{"compound": "the aqueous cleavage of the Ga-As bond of Ga(OH)2(H2O)-AsH2 (a cluster model of GaAs) by HCl", "system": "3 further explicit waters, etchant at 1 mol/L, its parts already together, a path on which the metal first binds the new group", "method": "ωB97M-V/SMD//B3LYP-D4", "remark": "this method missed its lab check; includes the metal's uptake of water; the metal may hold too few waters", "electronic energy of the exit-channel complex relative to the separated-reactant asymptote [kJ/mol]": -86.2}
{"compound": "β-silicon nitride", "system": "Ge_Si-Mg_Si, charge -1, spin 1/2, about Cs symmetry, nucleus: Mg with 4 N at 1.92 to 2.00 Å, part of the defect, 2.0 Å from the atom with the most spin", "method": "r2SCAN on HSE06 geometries", "²⁵Mg nuclear quadrupole coupling constant [MHz]": 9.66, "atomic spin population (Voronoi partitioning) [electrons]": -0.002}
{"compound": "tetragonal strontium titanium oxide", "system": "point defect Ag_Ti, charge -1, spin 1, about C1 symmetry, nucleus: Ti with 6 O at 1.84 to 2.06 Å, 3.9 Å from the atom with the most spin, mean of 3 alike", "method": "r2SCAN on HSE06 geometries", "remark": "hardly checked against measurements for such a metal; some of the distortion may be the host's own; in a test radical the isotropic part was over 25% off the all-electron value", "A_iso(⁴⁷Ti) [MHz]": -6.61, "⁴⁷Ti anisotropic hyperfine coupling b (A∥ = a + 2b) [MHz]": -1.01}
{"compound": "amorphous Ga-Zn oxide (Ga:Zn = 2:1)", "system": "O atom (bonded to 3 Ga at 1.80 to 2.07 Å), defect-free, quenched sample 5", "method": "r2SCAN with semicore states", "remark": "such values missed their lab check; a learned potential made the glass; the sign means little, as η is near 1", "nuclear quadrupole coupling constant C_Q of ¹⁷O [MHz]": 5.85}
{"compound": "polar o-phase (Pca21) Hf₀.₅Zr₀.₅O₂ (001) film with 6 layers of metal ions and vacuum on both sides", "system": "polar axis c, Hf and Zr in alternate planes, 1×2 cell, with 2 × (OH⁻ added on the positive face and H⁺ added on the negative face), doped with 1 Zn for Hf and 1 O vacancy per 53 Å² cell, dopants in the outermost cation layer at the polarization's positive face", "method": "r2SCAN+rVV10", "remark": "not checked against measurements; the doped film is only metastable; sensitive to the arrangement of H; the k-mesh can miss a band edge", "ionisation energy E_I on the P+ side [eV]": 6.75, "ionisation energy at the polarisation's negative face [eV]": 5.74, "electron affinity (EA) on the face with positive polarisation charge [eV]": 2.79, "electron affinity (EA) on the face with negative polarisation charge [eV]": 1.78, "calculated band gap (counting any surface states) [eV]": 3.96}
{"compound": "cubic indium(III) phosphide", "space_group": "F-43m", "system": "point defect Naᵢ, charge +1, no free-carrier scattering", "method": "r2SCAN + T-matrix and Boltzmann transport", "remark": "this method missed its lab check on dopants that give free carriers; the defect's scattering is probably a little low", "lattice thermal conductivity (LTC) with 1 × 10^17 defects/cm^3 at T = 300 K [W m-1 K-1]": 64.1, "κ_ph (T = 300 K, n_def = 1 × 10¹⁸ cm⁻³) [W m-1 K-1]": 63.3, "κ_L at 300 K with 1 × 10¹⁹ defects/cm³ [W m-1 K-1]": 56.8, "κ_L at 300 K with 1 × 10²⁰ defects/cm³ [W m-1 K-1]": 34.6, "lattice part of the thermal conductivity at 300 K with 1 × 10²¹ defects per cm³ [W m-1 K-1]": 15.8}
{"compound": "a-InGaZnO₄ terminated by OH at an areal density of 6.9 nm⁻²", "system": "band of the O-H stretch of hydrogen-bonded OH bonded to Ga and In (the lower in wavenumber of 2 such; one mode per cell) at the reacting site after the step O-H* + WF6 → O-WF5* + HF, 1.2 nm² cell", "method": "rev-vdW-DF2", "remark": "not checked against measurements; one small patch, and a learned potential made the glass; the product may have lower forms", "out-of-plane IR intensity per cell [km/mol]": 12}
{"compound": "the gas-phase ligand exchange Sc(Me-amd)Cp2 + AlCl3 → Sc(Me-amd)CpCl + AlCpCl2", "system": "Me-amd: N,N'-dimethylacetamidinate", "method": "collision-limit rate theory on ωB97M-V//ωB97X-D3(BJ)", "remark": "not checked against measurements; no saddle was found, and the real rate may be far lower; the pair may be trapped as a complex", "upper bound on log10(k_∞/cm³ molecule⁻¹ s⁻¹) at 100 °C": -11.2, "upper bound on log10(k_∞/cm³ molecule⁻¹ s⁻¹) at 200 °C": -10.5, "upper bound on log10(k_∞/cm³ molecule⁻¹ s⁻¹) at 300 °C": -10.1, "upper bound on log10(k_∞/cm³ molecule⁻¹ s⁻¹) at 400 °C": -9.9}